Calculated properties

With r2SCAN meta-GGA, we obtain for the recoil ejection of SiF from the surface of (2×1)-reconstructed Si(100) surface with one Cl per dimer atom, of which 6.8 per nm² are then replaced with F (1.18 nm² cell, 0 K, initial velocity along the outward normal given to the whole SiF unit, which is anchored by 3 Si-Si bonds and whose Si sits 1.51 Å below the top atom) (remark: Bader's method divides the host's own bonds unreliably) an initial Bader charge of the Si recoil atom of 0.82 e and a pre-recoil average Bader net charge of the silicon atoms bonded to it of 0.26 e.
Calculations on the recoil ejection of SiF2 from the surface of hydrogen-terminated Si₀.₅Ge₀.₅ (100)-(2×1) with singly capped dimer atoms, modified by adding 1.6 × 10¹⁴ cm⁻² of HF (kick along the outward normal to the group SiF2 as a whole, which has 1 Si-Si and 1 Si-Ge bonds to the surface and whose Si lies 1.45 Å below the highest atom, 1.22 nm² cell at 0 K) with r2SCAN meta-GGA (remark: Bader's method divides the host's own bonds unreliably) yield an initial Bader charge of the Si recoil atom of 1.64 e, a pre-recoil average Bader net charge of the germanium atoms bonded to it of -0.14 e and a pre-recoil average Bader net charge of the silicon atoms bonded to it of 0.10 e.